OH-terminated amorphous SiO2 (4.1 OH/nm²), reaction O-SiH2(NHtBu)* + H2O → O-SiH2(OH)* + tBuNH2 (co-reactant's ligand exchange; following O-H* + SiH2(NHtBu)2 → O-SiH2(NHtBu)* + tBuNH2; the grafted Si is bonded to one O of the surface), 1.45 nm² slab cell by RPBE//r²SCAN+rVV10 (remark: r2SCAN+rVV10 missed its lab check on barriers; a higher saddle may lie on the way; one patch of a glass that a learned potential made) -> activation barrier (from the adsorbed state) 0.34 eV, transition-state energy (relative to the separated reactants) 0.21 eV, overall barrier (largest rise from any state to a later one, desorption included) 0.45 eV
Si(110), with one H on each top Si atom, reaction Si-H* + GeH4 → Si-GeH3* + H2, 1.25 nm² cell by optB88-vdW//r²SCAN+rVV10 (remark: r2SCAN+rVV10 missed its lab check on barriers) -> activation barrier (from the adsorbed state) 2.26 eV, transition-state energy (relative to the separated reactants) 2.04 eV